DFT results

compound & symmetry & system & theory & remark & result \\
\hline
C2 Mo1 Si1 & P3m1 & +1% equibiaxial strain in (101̄0) & PBEsol & doubtful: the average over energy may be far from the value at the Fermi level itself, and can even change the other way & density of states within about 0.2 eV of the Fermi energy 0.301 states/eV per atom \\
In8N7Sb & Cm & - & HSE06 & - & calculated E_gap 0.0 eV \\
monoclinic wolframite ScNbO₄ & - & +2% biaxial strain in (001), no Poisson relaxation & rSCAN & doubtful & orientationally averaged effective hole mass (harmonic average) 2.588 mₑ \\
Ge1 Pd2 Si1 & P2₁ & +0.8% equibiaxial strain in (001) & PBEsol & - & longest center-to-vertex distance in the Ge coordination polyhedron 3.345 angstrom; strain component in the direction normal to (001) -1.737 % \\
Ni1 O2 & Fd3̄m & - & PET-OMat-S+D3(BJ) (machine-learned potential) & - & Hill-averaged shear modulus GH 58.08 GPa; modulus of elasticity (Hill average) 144.6 GPa; structural energy difference relative to the R3̄m form -3.77 meV atom⁻¹ \\
In3 S1 Se2 & Cm & - & PBE+D3(BJ) & - & volume per atom 28 Å^3/atom \\
TaMo7 & C2/m & at 8 GPa & r2SCAN & - & density of states within about 0.2 eV of the Fermi energy 0.502 states/eV per atom \\
CdZnSSe & P3m1 & -2.25% biaxial strain in the (0001) plane, other dimensions held & PET-OMat-S (machine-learned potential) & - & lowest ω_opt(Γ) (< 0 if imaginary) 42.90 cm⁻¹ \\